We ran DFT-LDA on Sn(In) (site 7 of 7) in In7AsSb6 [Cm, #8] (substituted fraction x = 1/21) (remark: doubtful: it includes the strain energy of another functional's geometry) and found that its substitution energy is 0.67 eV.
When Ge(Nb) in L12 NbRu3 [Pm-3m, #221] (25% Ge doping) is calculated with HISS, the density of states within about 0.4 eV of the Fermi level is 0.731 states/eV per atom.
We ran DFT (PBEsol) on Sn(Ge) (site 2 of 2) in Mo12PtGe3 [Pmmm, #47] (substituted fraction x = 1/6) and found that its density of states within about 0.4 eV of the Fermi level is 0.538 states/eV per atom.
We ran TM on neutral P(S) in CaPS3 [R-3, #148] (40-atom cell, μi = μi(pure element)) (remark: doubtful: it includes the strain energy of another functional's geometry) and found that its defect formation energy is 2.59 eV.
We ran DFT (r2SCAN) on neutral V(O) in Rb5AuO2Po [P4/mmm, #123] (36-atom cell, μi = μi(pure element)) and found that its defect formation energy is 3.53 eV.
We ran DFT (PBEsol) on the VAlF5 (001) surface [Immm, #71] (d_slab = 3.8 Å) (remark: doubtful: the cell isn't fully relaxed) and found that its surface energy is 1.15 J/m2.
When HfTiZr8In2 [C2/m] is calculated with WC, the calculated band gap is 0.00 eV.
When In2Si2O7 [C2/m, #12] is calculated with DFT (PBEsol), the static permittivity is 9.4.
When the TiRuPtAl (110) surface [P4mm, #99] (d_slab = 11.1 Å) is calculated with DFT (r2SCAN), the surface energy is 1.64 J/m2.
We ran SOGGA on Cs(Na) in KNa2VO4 [I-42m, #121] (substituted fraction x = 1/8) and found that its calculated widest gap near the Fermi level is 3.822 eV and its calculated gap between filled and empty levels is 3.822 eV.
We ran DFT (r2SCAN) on YZr11 [P6/mmm, #191] and found that its lattice constant a is 10.23 Å and its lattice constant c is 3.188 Å.
We ran hybrid DFT (HSE06) on the (010) surface of Ni3CuSn3 [Cm] (10.1 Å film) and found that its work function is 4.52 eV.
When neutral V(Zn) in ZrMoZn4 [F-43m, #216] (24-atom simulation cell) is calculated with HSE12, the density of states within about 0.4 eV of the Fermi level is 0.370 states/eV per atom.
When Au3AgIn5 [I-4m2, #119] is calculated with hybrid DFT (HSE06) (remark: doubtful: it includes the strain energy of another functional's geometry), the energy of formation is -0.21 eV/atom.
When N(O) in ScOF [Pnma, #62] (substituted fraction x = 1/16) is calculated with DFT (PBEsol), the substitution energy is 5.96 eV.
When vanadium at the copper position in Cu3N [Pm-3m, #221] (substituted fraction x = 1/24) is calculated with HSEsol (remark: doubtful: the moment doesn't fit the electron count, so bands are partly filled on this k-mesh), the calculated gap between filled and empty levels is 0.000 eV, the net spin moment of the cell is 2.5 μB and the largest spin moment on one atom is 2.091 μB.
When PtAgCu2 [I4/mmm, #139] is calculated with MACE-MPA-0 (machine-learned potential), the lowest optical phonon at the zone centre (negative if imaginary) is 96.52 cm⁻¹.
When Ta(Nb) in D022 NbPd3 (substituted fraction x = 1/9) is calculated with hybrid DFT (HSE06), the density of states within about 0.4 eV of the Fermi level is 0.346 states/eV per atom.
We ran PET-MAD-S 1.6 (machine-learned potential) on Ti4AlC2S [P-6m2, #187] and found that its energy of formation is -1.13 eV/atom.
When a (11-20) film of Zr4GeC2As (about 8 Å thick, with Ti for the outermost Zr) is calculated with hybrid DFT (HSE06), the net moment is 0.09 μB/atom.
When Ag2AlGaS2Te2 [C2, #5] is calculated with hybrid DFT (HSE06), the energy of formation is -0.57 eV/atom.
When S substituting for Te (site 1 of 3) in a sheet of WMoSeTe3 (1 in 18) is calculated with DFT (r2SCAN), the lattice constant a is 3.479 Å, the lattice constant b is 6.022 Å, the height between the outermost atoms is 3.833 Å, the mean distance from the doped site to its 3 nearest neighbours is 2.403 Å and the change in area per atom is -1.070 %.
We ran GLLB-SC on BaCaCdPBi [Cmc21] and found that its hole mass (harmonic mean over directions) is 0.158 m_e.
We ran DFT (PBEsol) on neutral Al(i) in CaCuAl [I4/mmm, #139] (30-atom cell, μi = μi(pure element)) and found that its defect formation energy is 0.82 eV.